First-principles data

Q: What does r²SCAN-L give for a lithium atom occupying a gallium lattice site in Mg6ZnGa (I4/mmm) (on 1 of 5 sublattice sites)?
A: The DOS within ~0.4 eV of E_F is 0.372 states/eV per atom.

Task: estimate the r²SCAN+D3(BJ) result for a neutral P-on-Se antisite (6-fold site) in Zr5P2Se4 (C2/m) (33-atom cell).
Answer: DOS within ~0.4 eV of E_F 0.358 states/eV per atom

Q: What does PBEsol give for a neutral O vacancy in CaCu3O4 (Pm-3n) (32-atom cell)?
A: The DOS within ~0.4 eV of E_F is 0.390 states/eV per atom.

Q: What does HSE06 give for a magnesium atom occupying a zinc lattice site (site 2 of 3) in La2Zn4Al3Si (C222) (on 1 of 12 sublattice sites)?
A: The DOS within ~0.4 eV of E_F is 0.239 states/eV per atom.